DFT results

AgBS2 (I-42d, tetragonal)
functional: MACE-MPA-0 (machine-learned potential)
bulk modulus K: 84 GPa

VTaNbC3 (I4mm, tetragonal)
functional: MACE-MPA-0 (machine-learned potential)
bulk modulus K: 317 GPa

HfAuN (Pmmn, orthorhombic)
functional: PET-OMat-S (machine-learned potential)
remark: doubtful
bulk modulus K: 126 GPa

ScGa2AlN4 (Pm, monoclinic)
functional: GGA-PBEsol
bulk modulus K: 176 GPa

MgBe3Po4 (P-43m, cubic)
functional: r²SCAN
bulk modulus K: 45 GPa

Y2ZrIr3 (P63/mmc, hexagonal)
functional: GGA-PBEsol
bulk modulus K: 168 GPa

ScAsS3 (P21/m, monoclinic)
functional: rVV10
bulk modulus K: 38 GPa

V3CrMn (Cmcm, orthorhombic)
functional: PET-OMat-S (machine-learned potential)
bulk modulus K: 214 GPa